r2SCAN-L predicts that a Se substitutional on Cl (Se_{Cl}) in Rb2ZrClBr5 (space group I4mm) (1-in-4 replacement) (remark: doubtful: the cell's symmetry or starting geometry may have kept it from a lower structure) has a calculated widest gap in the density of states around EF of 2.064 eV and a calculated electronic gap between occupied and empty levels of 0.000 eV.
HLE17 predicts that a Sb substitutional on P (Sb_{P}) (site 3 of 3) in Al7P3As4 (space group Cm) (11.1% Sb doping) has a calculated widest gap in the density of states around EF of 2.505 eV and a calculated electronic gap between occupied and empty levels of 2.505 eV.
HSE06 predicts that a neutral Ga-on-Si antisite defect (Ga_{Si}) (site 2 of 2) in CuGaSi2O6 (space group R3) (40-atom supercell) has a calculated widest gap in the density of states around EF of 1.892 eV, a calculated electronic gap between occupied and empty levels of 0.233 eV, a total spin moment per cell of 1 Bohr magnetons and a maximum spin magnetic moment on a single atom of 0.282 Bohr magnetons.
LDA gives yttrium fluoroselenide (space group Pnma) a calculated widest gap in the density of states around EF of 2.300 eV and a calculated electronic gap between occupied and empty levels of 2.300 eV.
r2SCAN+rVV10 predicts that BaGaTaO5 (space group C2/c) has a calculated widest gap in the density of states around EF of 3.986 eV and a calculated electronic gap between occupied and empty levels of 3.986 eV.
Experiment gives undoped GeO2 (rutile, P42/mnm) an optical gap of 5.35 eV (direct-allowed transition). HSE06 gives a Co substitutional on Ge (Co_{Ge}) in tetragonal germanium dioxide (1-in-8 replacement) (remark: doubtful) a calculated widest gap in the density of states around EF of 1.736 eV.
HSE06 predicts that a neutral Cu interstitial in Ga6PAs5 (space group C2) (36-atom cell) has a calculated widest gap in the density of states around EF of 1.419 eV and a calculated electronic gap between occupied and empty levels of 0.000 eV.
r²SCAN predicts that InAl6N7 (space group Imm2) has a calculated widest gap in the density of states around EF of 2.862 eV and a calculated electronic gap between occupied and empty levels of 2.862 eV.